B32 LiIn: calculated and measured properties

C11. Measurements give 55.89 GPa (single crystal, 293 K, ultrasonic) and 56 GPa. Calculations give 43.1 GPa with DFT-PBEsol, 40.6 GPa with vdW-DF-cx, 34.6 GPa with DFT-PBE, 62.9 GPa with HSE06+D3, 50.4 GPa with DFT (LDA), 53.5 GPa with PBE0, 37.7 GPa with optB86b-vdW, 30.8 GPa with revPBE, 51.1 GPa with r2SCAN+D4, 41.3 GPa with AM05, 46.3 GPa with revPBE+D3, 37 GPa with vdW-DF3-opt2, 49.3 GPa with DFT-r2SCAN and 49.9 GPa with DFT-HSE06.

C44. Measurements give 26.66 GPa (single crystal, 293 K, ultrasonic) and 26.36 GPa (single crystal, 293 K, ultrasonic). Calculations give 30.9 GPa with MS2, 39.8 GPa with SCAN, 32.1 GPa with DFT-PBEsol, 37.5 GPa with DFT-r2SCAN, 39.3 GPa with r2SCAN+rVV10, 42 GPa with HSEsol, 39.1 GPa with r2SCAN+D4, 27.7 GPa with optB86b-vdW, 36.6 GPa with DFT (LDA), 49 GPa with HSE06+D3, 25 GPa with DFT-PBE, 38 GPa with DFT-HSE06, 42.9 GPa with PBE0 and 42 GPa with r2SCANh.

Density. Experiment gives 5.158 g/cm³ (single crystal, 293 K). Calculations give 5.16 g/cm³ with r2SCAN+rVV10, 4.933 g/cm³ with DFT-PBE, 5.195 g/cm³ with DFT-PBEsol and 5.08 g/cm³ with DFT-r2SCAN.